{"compound": "VHf₂NbC₄", "space_group": "#47", "method": "LDA", "calculated band gap [eV]": 0.00}
{"compound": "FrBe2BO3F2", "space_group": "R32", "system": "-2% biaxial strain in the (0001) plane", "method": "BEEF-vdW", "calculated band gap [eV]": 5.38}
{"compound": "Ag₃In₂GaS₆", "space_group": "#12", "method": "evGW0@r2SCAN", "calculated band gap [eV]": 2.15}
{"compound": "Cu₂ZrP₂", "space_group": "#164", "system": "+3% axial strain in the [0001] direction", "method": "r2SCAN+SOC", "calculated band gap [eV]": 0.00}
{"compound": "Ga₅AlN₆", "space_group": "#156", "method": "DSH+SOC", "calculated band gap [eV]": 3.79}
{"compound": "Si₃C", "space_group": "#12", "system": "-1.5% biaxial strain parallel to (001)", "method": "r²SCAN", "calculated band gap [eV]": 0.00}
{"compound": "V₂PdAsS₄", "space_group": "#164", "method": "TM", "calculated band gap [eV]": 0.00}
{"compound": "Sr₅Se₄Te", "space_group": "#87", "method": "v2-sregTM", "calculated band gap [eV]": 2.23}
{"compound": "SrCdAsI", "space_group": "#166", "system": "-2% biaxial strain parallel to (0001)", "method": "HSE06+D3(BJ)", "calculated band gap [eV]": 1.82}
{"compound": "MgZn₂SeTe₂", "space_group": "#44", "method": "HSE06", "calculated band gap [eV]": 2.17}
{"compound": "Hf₂PdSb₃", "space_group": "#115", "method": "HISS", "calculated band gap [eV]": 0.00}
{"compound": "CaMnSn", "space_group": "#129", "method": "r²SCAN", "remark": "not the ground state", "calculated band gap [eV]": 0.00}
{"compound": "MgCdO₂", "space_group": "#166", "method": "HSE06", "calculated band gap [eV]": 2.90}
{"compound": "TlVTe₃", "space_group": "#20", "method": "PBEsol+DMFT", "calculated band gap [eV]": 0.00}
{"compound": "zirconium tetrachloride", "space_group": "#121", "system": "P = 4 GPa", "method": "HISS", "calculated band gap [eV]": 5.92}
{"compound": "BaMoBiO6", "space_group": "P312", "method": "HSE06", "calculated band gap [eV]": 0.00}
{"compound": "CaMgZn₂Al", "space_group": "#119", "method": "SOGGA", "calculated band gap [eV]": 0.00}
{"compound": "CsKSe", "space_group": "F-43m", "method": "DD-RSH-CAM", "calculated band gap [eV]": 3.73}
{"compound": "InAlS₂", "space_group": "#15", "system": "same cell size and shape as InAlSe₂", "method": "HSE12", "calculated band gap [eV]": 1.49}
{"compound": "WNiGa", "space_group": "#189", "method": "HSE03", "calculated band gap [eV]": 0.00}
{"compound": "NaBrF2", "space_group": "P63/mmc", "system": "at 12 GPa", "method": "HSE06", "calculated band gap [eV]": 2.39}
{"compound": "CaCo₂SiSb", "space_group": "#107", "system": "-2.4% biaxial strain parallel to (001)", "method": "HSE06", "calculated band gap [eV]": 0.00}
{"compound": "YTeBr", "space_group": "#59", "system": "+2% biaxial strain parallel to (001)", "method": "evGW0@PBEsol", "calculated band gap [eV]": 2.65}
{"compound": "phosphorus mononitride", "space_group": "#1", "method": "r2SCANh", "calculated band gap [eV]": 2.64}
{"compound": "Pb₂Cd₂S₃Te", "space_group": "#8", "system": "-0.8% axial strain in the [010] direction", "method": "HSE06", "calculated band gap [eV]": 1.23}
{"compound": "TlAlPAs", "space_group": "#156", "method": "HSE06", "calculated band gap [eV]": 0.47}
{"compound": "epsilon-tantalum nitride", "space_group": "#189", "system": "P = 8 GPa", "method": "r2SCAN+SOC", "calculated band gap [eV]": 0.00, "measured": "TaN (ε, hexagonal, P-62m) at ambient pressure: band gap 0 eV (a metal, no gap)"}
{"compound": "B₃As₂Sb", "space_group": "#115", "method": "PBE0+SOC", "calculated band gap [eV]": 1.84}
{"compound": "Y₃Ru₂In", "space_group": "#123", "method": "PBEsol+DMFT", "calculated band gap [eV]": 0.00}
{"compound": "K₄TeSe", "space_group": "#123", "method": "HISS+SOC", "calculated band gap [eV]": 2.91}
{"compound": "Hf3VN4", "space_group": "Pmm2", "method": "HSE06", "calculated band gap [eV]": 0.00}
{"compound": "MgRhAgGa", "space_group": "#216", "method": "HSE12s", "calculated band gap [eV]": 0.00}